r²SCAN on HSE06 geometries gives interstitial Ga in InGaZnO4 [P2/m] (Ga and Zn ordered in rows, charge +2, spin 1/2, about Cs symmetry, nucleus: O with 2 Ga at 1.93 to 2.03 Å and 2 In at 2.27 Å, 3.07 Å from the atom with the most spin) (remark: this charge is never the stable one; in a test radical the isotropic part was over 25% off the all-electron value) an isotropic ¹⁷O hyperfine constant A_iso of -79.2 MHz and a ¹⁷O anisotropic hfi parameter (A∥ − a)/2 of -9.68 MHz.
transition-state theory on rev-vdW-DF2//r²SCAN+rVV10 gives the reaction O-H* + Ru(chd)(CO)3 → O-Ru(CO)3(chd·H)* (Ru(chd)(CO)3 = tricarbonyl(1,3-cyclohexadiene)ruthenium) at a full inhibitor layer of acetic acid (bound by AcOH + OH* → C2H3O2* + H2O; 3.4 per nm²), less one molecule per cell, on amorphous SiO2 with 4.1 OH per nm² (1.45 nm² cell, gas at 10 Pa) (remark: not checked against measurements; an unconfirmed saddle; one patch of a glass that a learned potential made; the product can fall back, so it assumes a further step that takes 1 s; the slab has a lower form; with estimated vibrations) a log10(net TOF / s⁻¹) at 150 °C, without competing reactions of -17.6, a log10(net TOF / s⁻¹) at 250 °C, without competing reactions of -17.2 and a log10(net TOF / s⁻¹) at 350 °C, without competing reactions of -16.9.
rev-vdW-DF2 gives a 5-layer stack of BN in Ab Bc Ab Ba Ac stacking (site order: bottom to top, uppercase = anion) (remark: not checked against measurements) a valence band maximum with respect to the top-surface vacuum level of -5.904 eV and an E_CBM − E_vac (top side) of -1.629 eV.
rev-vdW-DF2 predicts that SbH₃(ads) on clean Cu(111) (coverage 1.14 per nm², reacted: split into SbH2 (on Cu) and H (on Cu), 1 Sb-H bond opened) (remark: the same calculation in r2SCAN+rVV10 missed its lab check; other products may be lower) has an energy of reactive adsorption from the gas phase, negative for exothermic adsorption of -1.64 eV.
CCSD(T)//ωB97X-D3(BJ) predicts that gaseous MoH(CO)4 (name: tetracarbonylhydridomolybdenum) (remark: not checked against measurements) has a vertical ionization energy of 7.92 eV, an adiabatic ionization energy (AIE) of 7.22 eV, a vertical electron affinity EA_v of 2.14 eV, an AEA of 3.03 eV and a vertical detachment energy of the anion of 3.36 eV.
r²SCAN+rVV10 predicts that a 5-atom Al cluster on the bare, p(2×2)-reconstructed Si(100) surface with buckled dimers (lowest-energy structure found, unreacted with the surface) (remark: this method missed its lab check; the flat form isn't level) has a per-atom dissociation energy of the supported cluster into isolated adatoms of 0.61 eV, an adatom detachment energy (one atom, final state an isolated adatom) of 1.23 eV, a formation energy per metal atom (reference: bulk metal) of -0.15 eV, an average binding energy per atom of the supported cluster, free-atom reference (positive = bound) of 3.89 eV and an energy cost of dividing into two surface-bound clusters with 3 and 2 atoms of -0.14 eV.
rev-vdW-DF2//r²SCAN+rVV10 gives the etch step (*N)SiF3 + HF(g) + NH3(g) → *NH + NH3(g) + SiF4(g) (HF breaking the last Si-N back bond, with NH3 as the proton's relay; once the site has reacted with 2 HF; the site also has a dative bond to *NH2) on a-Si₃N₄ with 4.3 NH₂/nm² and 4.3 NH/nm² (reacting Si initially bonded to three F (1.61, 1.61, 1.63 Å) and two N (1.73, 2.15 Å), breaking the 1.73 Å bond, cell area 1.16 nm²) (remark: r2SCAN+rVV10 missed its lab check on barriers; a higher saddle may lie on the way; its edge-sharing tetrahedra may be unusually reactive; one patch of a glass that a learned potential made; one site of one small amorphous model; the by-product is still bonded; the surface is metastable, as it has a lower form) a reverse barrier from the adsorbed products of 1.04 eV.
RPBE//rev-vdW-DF2 gives Cl loss from Al(CH₃)₂Cl* to give Al(CH₃)₂* and Cl* on the Al-terminated (001) facet of θ-CuAl₂ already covered by 10.9 N adatoms per nm² (slab cell with a surface area of 1.46 nm²) (remark: this method puts whole depositions too far uphill; the surface itself rearranges; may include a further rebuilding of the surface) a reaction energy relative to isolated adsorbed species, without coadsorbate interactions of 0.80 eV.
HSE06 gives substitutional P on the Ga site in zinc-blende GaAs (atoms exchanged with reservoirs of the pure elements) (remark: not checked against measurements) a formation energy ΔE_f with the Fermi level at the center of the bandgap of 2.72 eV, a lowest-formation-energy charge state at midgap of 1 e, an energy of formation for net charge +2 with the electron chemical potential at the VBM of 1.38 eV, an energy of formation for net charge +1 with the electron chemical potential at the VBM of 2.04 eV and an energy of formation for net charge 0 with the electron chemical potential at the VBM of 3.00 eV.
HSE06 on r²SCAN geometries predicts that an O atom (bonded to 2 In and 1 Ga; 2.54 Å from the defect) at an O vacancy holding one H (charge -1; as H on metal; the missing O was bonded to 1 In, 1 Ga and 1 Zn; nearest metals Ga at 1.4 Å, In at 1.8 Å, Zn at 2.2 Å, In at 3.2 Å and Zn at 3.3 Å) in a-InGaZnO (In:Ga:Zn = 4:2:3) (remark: such values missed their lab check; a learned potential made the glass; it may ionize in a larger cell; metals trap two of the electrons, and in HSE06 such forms are almost never as stable as charge +1) has a C_Q(¹⁷O) of 6.13 MHz.
r²SCAN with HSE06 band edges predicts that a P interstitial in MgO [No. 225] (atoms exchanged with reservoirs of the pure elements) (remark: a lower state may be missing; an unsure finite-size correction; not checked against measurements) has a formation energy ΔE_f with the Fermi level at the center of the bandgap of 9.00 eV and a lowest-formation-energy charge state at midgap of 3 e.
optB88-vdW//r²SCAN+rVV10 gives the reaction OH* + EtOH → OEt* + H2O (EtOH = ethanol) on amorphous HfO₂ with 6.7×10¹⁴ OH/cm² (in-plane cell area 1.19 nm²) (remark: r2SCAN+rVV10 missed its lab check on barriers; one patch of a glass that a learned potential made) a surface reaction barrier starting from the adsorbed state of 0.59 eV and an apparent barrier (transition state vs. separated reactants) of -0.61 eV.
rev-vdW-DF2 gives CCHCC on Ru(0001) a shortest interfacial C–Ru bond, adsorbate C to surface Ru of 1.95 angstrom, a longest C-C bond length in the adsorbate of 1.45 angstrom and an intra-adsorbate C–H bond length of 1.09 angstrom.
r²SCAN + Landauer transport gives the asymmetric 33.6° grain boundary (-2 -13 5)/(-3 -3 2) (Σ33) in fcc Au (remark: this method missed its lab check; a form of nearly equal energy has another resistance) a resistance-area product of 0.296 fΩ m², an average reflection probability R for electrons incident from the (2̄ 1̄3 5) grain of 22.0 %, an average reflection probability R for electrons incident from the (3̄ 3̄ 2) grain of 18.9 % and a Landauer conductance divided by cross-sectional area of 0.6917 ×10¹⁵ S/m².
r²SCAN on rescaled PBEsol geometries predicts that a free-standing 0.46 nm diameter [110] nanowire of Pt [Fm-3m] (3 atoms per repeat, 300 K, current along the wire) (remark: not checked against measurements; functionals differ widely on its moments; its moments gain little, and may vanish with more k-points; another spin state competes) has a G_ball (ΔE_F = -0.2 eV) of 4.30 G₀, a G_ball (ΔE_F = -0.1 eV) of 4.20 G₀, a G_ball (ΔE_F = +0.1 eV) of 4.08 G₀ and a G_ball (ΔE_F = +0.2 eV) of 4.29 G₀.
optB88-vdW//rev-vdW-DF2 predicts that the reaction MoHCp(CO)3(g) + 5/2 N2H4(g) → Mo(s) + 5 HCN(g) + 3 CO(g) + 11/2 H2(g) (remark: this method missed its lab check, putting depositions too far uphill) has an electronic energy of reaction of 7.62 eV, a Gibbs free energy change at 200 °C for gaseous reactants and products each at 1 bar of -0.74 eV, a Gibbs free energy change at 300 °C for gaseous reactants and products each at 1 bar of -2.15 eV and a Gibbs free energy change at 400 °C for gaseous reactants and products each at 1 bar of -3.57 eV.
LAK on r²SCAN geometries predicts that an O atom (neighbours Ga at 1.79 Å (which has 3 O), Ga at 1.83 Å (4 O), Zn at 2.10 Å (5 O); 3.11 Å from the defect) at an O vacancy (charge +1; the missing O was bonded to 1 Ga and 3 Zn; nearest metals Zn at 2.1 Å, Zn at 2.2 Å, Zn at 2.5 Å, Ga at 2.5 Å and Ga at 3.1 Å) in a-InGaZnO (In:Ga:Zn = 1:3:6) (remark: a learned potential made the glass; this form is never the stable one in HSE06) has a s contribution to the local spin moment in the PAW sphere of 0.006 electrons and an atomic p spin population (PAW sphere) of 0.066 electrons.
r²SCAN ΔSCF predicts that a Zn atom (neighbours O at 1.93, 1.95 and 1.98 Å; H at 1.64 Å; nearest metal In at 2.82 Å; 1.64 Å from the defect) at interstitial H (charge -1; as H on metal; nearest metals Zn at 1.6 Å, In at 2.0 Å, Zn at 2.8 Å, Zn at 3.5 Å and Zn at 3.6 Å) in a-InGaZnO (In:Ga:Zn = 2:1:2) (remark: not checked against measurements; a learned potential made the glass; usually not the lowest form at this charge; without the cell's charged background, about 0.2 eV higher per unit of positive charge) has a ΔBE(Zn 2p) relative to the Zn mean in the defect-free film of -0.33 eV.
r²SCAN+rVV10 predicts that the reaction SnH2* → Sn* + H2(g) (elimination from an adsorbed fragment; the group's H leaves with one of its own H atoms) bridging neighbouring atoms of two dimers in one row (Ge and Ge) on otherwise H-terminated 1 ML Ge on Si(001)-(2×1) (in-plane supercell area 2.36 nm²) has a zero-point vibrational energy correction to the barrier height of -0.09 eV and a ZPE contribution to the reaction energy, taken to the separated products of -0.08 eV.
RPBE//rev-vdW-DF2 predicts that cyclo[CH(SiCl₂)CHCHCHCH]* → cyclo[CH(SiCl)CHCHCHCH]* + Cl* on Ni-terminated δ-Ni₂Si(100) (axes b < a < c) has an intrinsic activation energy of the surface step, from the adsorbed reactant of 0.30 eV.
HSE06 gives substitutional Pt on the Ga site in β-Ga₂O₃ (4i lattice site, nearest-neighbour shell of 6 O atoms, mean separation 2.00 Å) (remark: spin-orbit coupling matters here, and is left out; less sure for a partly filled d or f shell; a lower state may be missing; the host's gap may be too narrow) a (+/0) CTL above the VBM of 3.54 eV, a (+/0) CTL below the CBM of 0.69 eV, a (0/-) CTL above the VBM of 4.04 eV and a (0/-) CTL below the CBM of 0.18 eV.
B2GP-PLYP-D3(BJ)//ωB97X-D3(BJ) gives the gas-phase dissociative ionization e⁻ + SiH3(tBu) → SiH2(tBu) + H⁺ + 2 e⁻ (remark: not checked against measurements) a thermodynamic threshold (T = 0 K) of 17.42 eV.
LDA gives Be-doped antipolar orthorhombic Pbca ZrO₂ with 9.38% Be on the cation sites and 4.69% charge-compensating O vacancies on the O sites (unstressed, disorder represented by a single Zr₂₉Be₃O₆₁ quasirandom cell) (remark: not checked against measurements; a more distorted form of the stress-free polar phase is lower) a ΔE vs. Pca2_1 of -20.3 meV per formula unit.
rev-vdW-DF2//r²SCAN+rVV10 predicts that the reaction Ru(PhEt)(Et-chd) → Ru(PhEt)* + Et-chd (Ru(PhEt)(Et-chd) = (1-ethyl-1,4-cyclohexadiene)(ethylbenzene)ruthenium) on amorphous TiO₂ with 4.1×10¹⁴ OH/cm² (in-plane cell area 1.46 nm²) (remark: r2SCAN+rVV10 missed its lab check on barriers; a higher saddle may lie on the way; a lower path may exist; its electronic state is in doubt; may be too low, as electrons probably enter the slab's coarsely sampled conduction band; one patch of a glass that a learned potential made) has an apparent barrier (transition state vs. separated reactants) of 0.05 eV.